K2TiOSe2 (No. 12)
functional: r2SCAN+rVV10
mean atoms-in-molecules (AIM) charge on K: 0.82 e
mean atoms-in-molecules (AIM) charge on Ti: 1.91 e
mean atoms-in-molecules (AIM) charge on O: -1.17 e
mean atoms-in-molecules (AIM) charge on Se: -1.19 e

Ni2FeTe3 (No. 11)
functional: r2SCAN+rVV10
mean atoms-in-molecules (AIM) charge on Ni: -0.05 e
mean atoms-in-molecules (AIM) charge on Fe: 0.62 e
mean atoms-in-molecules (AIM) charge on Te: -0.18 e

Mg2SbN (P63/mmc)
functional: r2SCAN
mean atoms-in-molecules (AIM) charge on Mg: 1.67 e
mean atoms-in-molecules (AIM) charge on Sb: -0.85 e
mean atoms-in-molecules (AIM) charge on N: -2.49 e

Hg2WBr8 (No. 2)
functional: r2SCAN+rVV10
mean atoms-in-molecules (AIM) charge on Hg: 0.64 e
mean atoms-in-molecules (AIM) charge on W: 1.80 e
mean atoms-in-molecules (AIM) charge on Br: -0.38 e